compound; system; method; remark; result
Ir in contact with Ga2AsP(001); -; r2SCAN meta-GGA; -; interfacial energy γ 0.90 J/m²
interfacial As-site Te in the In0.25Ga0.75As/GaAs(001) heterostructure; 0.78×10¹⁴/cm²; r2SCAN meta-GGA; -; "bulk-to-interface segregation energy ΔE_seg (GaAs bulk reference) -0.08 eV; bulk-to-interface segregation energy ΔE_seg (In0.25Ga0.75As bulk reference) 0.06 eV"
TiAl(110) on top of monoclinic Al2O3(100); -; r²SCAN+rVV10; this method failed a lab check: work of separation; ideal work of separation 1.12 J/m²
LaRu2(111) on top of Th(111); -; r²SCAN+rVV10; -; "ideal work of separation 3.15 J/m²; minimum distance across the interface d_min 2.41 angstrom; contact potential -0.77 eV"
IrTe2 contact to PtSe2 monolayer; -; r²SCAN+rVV10 with HSE06 band edges; this method failed a lab check: a barrier's change between two contacts, against spectra; "electron barrier height 0.792 eV; hole barrier height 0.95 eV"
Al2O3/Cu3La interface; -; r2SCAN meta-GGA; a learned potential made the glass; "metal work function after separation from the dielectric 2.418 eV; work per unit area to separate the interface without relaxation 2.497 J/m²"
Y2C in contact with ZnO(0001); -; r2SCAN meta-GGA; -; interfacial energy γ -7.80 J/m²
junction between In0.625Al0.375As0.5P0.5 and In0.75Ga0.25P grown on InP(001); -; HSE06 with spin–orbit coupling; -; "CBO (In0.75Ga0.25P relative to In0.625Al0.375As0.5P0.5) -0.228 eV; VBO (In0.625Al0.375As0.5P0.5 relative to In0.75Ga0.25P) -0.016 eV; calculated E_g(In0.625Al0.375As0.5P0.5) 1.581 eV; calculated E_g(In0.75Ga0.25P) 1.337 eV"